zinc-blende aluminium arsenide, interstitial chlorine diffusion, q=+1 by RPA+ on r2SCAN's orbitals (remark: not checked against measurements) => migration barrier (in all three dimensions) 1.21 eV
zinc-blende ZnSe, interstitial silver diffusion, q=+1 by HSE06 (remark: this method missed its lab check) => migration barrier (in all three dimensions) 0.34 eV
rhombohedral barium bismuth oxide, barium diffusion via vacancies, ion charge: 2, path: the easiest by r2SCAN on a learned potential's paths => migration barrier 2.30 eV
diamond-cubic elemental silicon, interstitial tungsten diffusion, q=+1, unpaired electrons: 1 by RPA+ on HSE06's orbitals (remark: If the spin changes on the way, to 3 unpaired electrons, the barrier in r2SCAN could be as low as 2.05 eV; If the spin changes on the way, to 3 unpaired electrons, the barrier in HSE06 could be as low as 1.92 eV) => migration barrier (in all three dimensions) 2.24 eV